Within DFT (r2SCAN), the (001) monoclinic Y2PdGe6 surface (space group C2/m, no. 12) is found to have a work function φ of 5.09 eV.
tetragonal MnCoRhSb (space group P4/nmm, no. 129) was studied in DFT (r2SCAN), where its mass per unit volume equals 9.68 g cm⁻³, its signed distance to the hull of all other phases (positive above) equals 45 meV per atom, its cohesive energy of the solid equals 4.32 eV per atom and its Fermi-level density of states equals 0.20 per eV per atom.
Within r²SCANh, Hf23TiO24N16 (space group Pmm2) is found to have a formation energy per atom of -2.97 eV per atom.
Within DFT (r2SCAN), triclinic Hf7ZrO16 (space group P-1, no. 2) is found to have a shear modulus of elasticity of 102 GPa and a Young modulus of 262 GPa.
monoclinic Ba4Ge3O10 (space group C2/c, no. 15) was studied in DFT-PBEsol, where its B0 equals 55 GPa.
orthorhombic Tl2Ho5In(AsO4)8 (space group Pmm2, no. 25) was studied in r²SCAN+rVV10, where its mass per unit volume equals 6.70 g cm⁻³ and its signed distance to the hull of all other phases (positive above) equals 22 meV per atom.
higher manganese silicide Mn4Si7 was studied in hybrid DFT (HSE06) (remark: the magnetic order is undecided), where its highest magnetic moment on any atom equals 2.44 Bohr magnetons and its saturation magnetisation μ_0M_s equals 0.00 T.
Within r²SCAN+rVV10, monoclinic MgCdZnS3 (space group Cc, no. 9) is found to have an average volume per atom of 22.1 Å^3/atom.
Within DFT (r2SCAN), V_N[0] in hexagonal W2N (space group P63/mmc, no. 194) is found to have a change in total supercell magnetisation on introducing a vacancy of 0.00 Bohr magnetons.
Bi2Mn(TeO6)(SeO4)2 (space group P-31c) was studied in r²SCAN+rVV10, where its formation energy per atom equals -1.14 eV per atom.
Li2SbAsO6 (space group R3) was studied in hybrid DFT (HSE06), where its theoretical smallest direct band-gap energy Eg,dir equals 5.45 eV.
Within DFT (r2SCAN), orthorhombic MnGaN2 (space group Pna21, no. 33) is found to have a highest magnetic moment on any atom of 3.15 Bohr magnetons, a saturation magnetisation μ_0M_s of 0.00 T and an E(lowest non-FM order) − E(FM) of -27 meV per magnetic atom.